With r2SCAN+rVV10, we obtain for the etch step *Al + *NH2 + HF(g) → *Al-F + NH3(g) (HF turning NH2 into NH3; once the site has reacted with 1 HF) on (10-10) face of AlN with one F adsorbed on each topmost Al site and one H on each topmost N site (simulation cell of 0.93 nm²) a shift in the out-of-plane dipole per cell relative to the pre-step surface (positive toward vacuum, after reaction and loss of any volatile product) of -0.39 e Å.
Calculations on the etch step (*O)(*Si)(*SiCl)SiCl + Cl2(g) → (*O)(*SiCl)SiCl2 + *SiCl (Cl2 breaking the Si-Si back bond; O inserted in one of its back bonds) on Cl-terminated Si(100)-(2×1) (one Cl per dimer atom) (simulation cell of 1.18 nm²) with r2SCAN+rVV10 yield a shift in the out-of-plane dipole per cell relative to the pre-step surface (positive toward vacuum, after reaction and loss of any volatile product) of 0.03 e Å.
With r2SCAN+rVV10, we obtain for the etch step (*N)2(*NH)Si(OCH3) + HCl(g) → (*N)2(*NH)SiCl + CH3OH(g) (HCl replacing OCH3) on (0001) surface of β-Si3N4 terminated by NH2 (6.0 nm⁻²) and NH (6.0 nm⁻²) (simulation cell of 1.50 nm²) (remark: the saddle may be that of another motion) an outward dipole moment of the cell at the TS relative to the unreacted surface of -0.84 e Å.
With r2SCAN+rVV10, we obtain for the etch step (*Ge)2(*GeH)Ge(OCH3) + HCl(g) → (*Ge)2GeCl(OCH3) + *GeH2 (HCl breaking the Ge-Ge dimer bond) on H-terminated Ge(100)-(2×1) (one H per dimer atom) (simulation cell of 1.28 nm²) an outward dipole moment of the cell at the TS relative to the unreacted surface of -0.32 e Å, a TS Hirshfeld charge (reacting Cl atom) of -0.24 e, a TS Hirshfeld charge (reacting H atom) of -0.04 e and a Δμz per cell (surface with adsorbed products − initial surface, z pointing out of the surface) of -0.04 e Å.